Computed values

the aqueous oxidation of the Si-Ge bond of SiH2(GeH3)-GeH3 (a cluster model of SiGe) by HO2⁻, 2 further explicit waters, etchant at 1 mol/L, multistep oxidation by ωB97M-V/SMD//B3LYP-D4 (remark: this method missed its lab check; ωB97M-V's barriers for Ge and SiGe are far above those from measured etch rates) => gas-phase electronic energy term in the Gibbs free energy barrier ΔG‡ at 25 °C -101.7 kJ/mol, continuum solvation contribution to ΔG‡ at 25 °C 97.9 kJ/mol, ΔZPE term of the free-energy barrier ΔG‡ at 25 °C 5.5 kJ/mol, thermal enthalpy contribution to the Gibbs free energy of activation at 25 °C -0.6 kJ/mol, −TΔS‡ at 25 °C 52.8 kJ/mol
aqueous reaction Ga(OH)$_2$(H$_2$O)-OSi(OH)$_3$ + F⁻ (Ga–O cleavage, Ga silicate cluster model), 3 additional explicit H₂O, etchant at 1 mol L⁻¹, path starting with binding of the new group at the metal center by ωB97M-V/SMD//B3LYP-D4 (remark: this method missed its lab check; the metal has fewer neighbors than in many solids, so may react far more easily than its film; the metal may hold too few waters; ωB97M-V's barriers on metals are below measured ones; forms with a further bridge, which can be much lower, were left out) => gas-phase electronic energy term in the Gibbs free energy barrier ΔG‡ at 25 °C 77.1 kJ/mol, continuum solvation contribution to ΔG‡ at 25 °C -7.6 kJ/mol, ΔZPE term of the free-energy barrier ΔG‡ at 25 °C -19.4 kJ/mol, thermal enthalpy contribution to the Gibbs free energy of activation at 25 °C -3.4 kJ/mol, −TΔS‡ at 25 °C 7.5 kJ/mol
hydrolytic cleavage of the aluminum–nitrogen bond of the AlN model compound AlF$_2$(H$_2$O)-NHAl(OH)$_2$(H$_2$O) by H2O in an aqueous medium, +3 explicit H2O, pure H2O, hydrolysis by ωB97M-V/SMD//B3LYP-D4 (remark: this method missed its lab check; the metal has fewer neighbors than in many solids, so may react far more easily than its film; the metal may hold too few waters; ωB97M-V's barriers on metals are below measured ones; forms with a further bridge, which can be much lower, were left out) => gas-phase electronic energy term in the Gibbs free energy barrier ΔG‡ at 25 °C 65.5 kJ/mol, continuum solvation contribution to ΔG‡ at 25 °C 10.5 kJ/mol, ΔZPE term of the free-energy barrier ΔG‡ at 25 °C -12.0 kJ/mol, thermal enthalpy contribution to the Gibbs free energy of activation at 25 °C -0.2 kJ/mol, −TΔS‡ at 25 °C -1.8 kJ/mol
Ge–Si bond oxidation in GeH$_3$-SiH$_3$ (SiGe model cluster) by aqueous ClO⁻, concerted oxidation with 3 additional explicit waters, etchant concentration 1 mol L⁻¹ by ωB97M-V/SMD//B3LYP-D4 (remark: this method missed its lab check; only the oxidant's O transfer was searched, and its Cl transfer may be much faster; ωB97M-V's barriers for Ge and SiGe are far above those from measured etch rates) => gas-phase electronic energy term in the Gibbs free energy barrier ΔG‡ at 25 °C -49.0 kJ/mol, continuum solvation contribution to ΔG‡ at 25 °C 47.3 kJ/mol, ΔZPE term of the free-energy barrier ΔG‡ at 25 °C 9.6 kJ/mol, thermal enthalpy contribution to the Gibbs free energy of activation at 25 °C -2.2 kJ/mol, −TΔS‡ at 25 °C 56.1 kJ/mol
reaction of aqueous OH⁻ with Si(SiH$_3$)$_3$-Cl (a cluster model of Si after halogen etching) that breaks the Si-Cl bond, plus 4 explicit H2O, etchant conc. 1 M, proceeding associatively by ωB97M-V/SMD//B3LYP-D4 (remark: this method missed its lab check; rough, as its top isn't a saddle) => gas-phase electronic energy term in the Gibbs free energy barrier ΔG‡ at 25 °C -62.3 kJ/mol, continuum solvation contribution to ΔG‡ at 25 °C 39.5 kJ/mol, ΔZPE term of the free-energy barrier ΔG‡ at 25 °C 4.4 kJ/mol, thermal enthalpy contribution to the Gibbs free energy of activation at 25 °C 2.3 kJ/mol, −TΔS‡ at 25 °C 45.8 kJ/mol
hydrolytic cleavage of the silicon–oxygen bond of the SiO$_2$ model compound SiF$_3$-OSiH$_3$ by H2O in an aqueous medium, associative mechanism, in pure water, 2 extra water molecules treated explicitly by ωB97M-V/SMD//B3LYP-D4 (remark: this method missed its lab check) => gas-phase electronic energy term in the Gibbs free energy barrier ΔG‡ at 25 °C -4.4 kJ/mol, continuum solvation contribution to ΔG‡ at 25 °C -22.0 kJ/mol, ΔZPE term of the free-energy barrier ΔG‡ at 25 °C 10.0 kJ/mol, thermal enthalpy contribution to the Gibbs free energy of activation at 25 °C -4.5 kJ/mol, −TΔS‡ at 25 °C 52.9 kJ/mol
oxidation of the Si–Si bond in the silicon cluster model Si(OH)$_3$–SiH$_2$SiH$_3$ by aqueous peracetic acid, stepwise oxidative pathway, 1 M etchant, 3 added explicit waters by ωB97M-V/SMD//B3LYP-D4 (remark: this method missed its lab check) => gas-phase electronic energy term in the Gibbs free energy barrier ΔG‡ at 25 °C -7.7 kJ/mol, continuum solvation contribution to ΔG‡ at 25 °C 12.5 kJ/mol, ΔZPE term of the free-energy barrier ΔG‡ at 25 °C 10.1 kJ/mol, thermal enthalpy contribution to the Gibbs free energy of activation at 25 °C -5.1 kJ/mol, −TΔS‡ at 25 °C 64.6 kJ/mol
the aqueous cleavage of the Si-Si bond of SiF3-SiH2SiH3 (a cluster model of silicon) by F⁻, 3 further explicit waters, etchant at 1 mol/L, associative path by ωB97M-V/SMD//B3LYP-D4 (remark: this method missed its lab check) => gas-phase electronic energy term in the Gibbs free energy barrier ΔG‡ at 25 °C 87.6 kJ/mol, continuum solvation contribution to ΔG‡ at 25 °C -23.4 kJ/mol, ΔZPE term of the free-energy barrier ΔG‡ at 25 °C -2.2 kJ/mol, thermal enthalpy contribution to the Gibbs free energy of activation at 25 °C -5.4 kJ/mol, −TΔS‡ at 25 °C 12.0 kJ/mol
wet-chemical Ge-Si bond oxidation in SiGe (GeH(OH)$_2$-SiH$_3$ cluster) by aqueous H$_2$O$_2$ containing HF, 3 additional explicit water molecules, 1 M preassociated etchant, stepwise oxidation by ωB97M-V/SMD//B3LYP-D4 (remark: this method missed its lab check; B3LYP-D4 and ωB97M-V disagree, so the saddle may be misplaced; ωB97M-V's barriers for Ge and SiGe are far above those from measured etch rates) => gas-phase electronic energy term in the Gibbs free energy barrier ΔG‡ at 25 °C 79.2 kJ/mol, continuum solvation contribution to ΔG‡ at 25 °C 14.1 kJ/mol, ΔZPE term of the free-energy barrier ΔG‡ at 25 °C -15.7 kJ/mol, thermal enthalpy contribution to the Gibbs free energy of activation at 25 °C -1.5 kJ/mol, −TΔS‡ at 25 °C 3.2 kJ/mol
Si–Ge bond cleavage in Si(GeH$_3$)(OH)F-GeH$_3$ (a cluster model of SiGe) by F⁻ in aqueous solution, plus 3 explicit H2O, etchant conc. 1 M, proceeding associatively by ωB97M-V/SMD//B3LYP-D4 (remark: this method missed its lab check; ωB97M-V's barriers for Ge and SiGe are far above those from measured etch rates) => gas-phase electronic energy term in the Gibbs free energy barrier ΔG‡ at 25 °C -132.9 kJ/mol, continuum solvation contribution to ΔG‡ at 25 °C 88.0 kJ/mol, ΔZPE term of the free-energy barrier ΔG‡ at 25 °C 9.4 kJ/mol, thermal enthalpy contribution to the Gibbs free energy of activation at 25 °C -3.7 kJ/mol, −TΔS‡ at 25 °C 64.5 kJ/mol
Si(OH)$_3$-OSi(NH$_2$)$_3$ + HF$_2$⁻ reaction in water (Si–O cleavage, silicon oxynitride cluster model), plus 3 explicit H2O, etchant conc. 1 M, proceeding associatively by ωB97M-V/SMD//B3LYP-D4 (remark: this method missed its lab check) => gas-phase electronic energy term in the Gibbs free energy barrier ΔG‡ at 25 °C 58.4 kJ/mol, continuum solvation contribution to ΔG‡ at 25 °C -18.5 kJ/mol, ΔZPE term of the free-energy barrier ΔG‡ at 25 °C -0.5 kJ/mol, thermal enthalpy contribution to the Gibbs free energy of activation at 25 °C -1.4 kJ/mol, −TΔS‡ at 25 °C 3.8 kJ/mol
hydrolysis of the Ge-Ge bond in Ge(OH)$_2$F-GeH$_3$ (a cluster model of germanium) in aqueous solution, associative mechanism, in pure water, 3 extra water molecules treated explicitly by ωB97M-V/SMD//B3LYP-D4 (remark: this method missed its lab check; ωB97M-V's barriers for Ge and SiGe are far above those from measured etch rates) => gas-phase electronic energy term in the Gibbs free energy barrier ΔG‡ at 25 °C 117.2 kJ/mol, continuum solvation contribution to ΔG‡ at 25 °C 1.8 kJ/mol, ΔZPE term of the free-energy barrier ΔG‡ at 25 °C -0.4 kJ/mol, thermal enthalpy contribution to the Gibbs free energy of activation at 25 °C -1.8 kJ/mol, −TΔS‡ at 25 °C 46.8 kJ/mol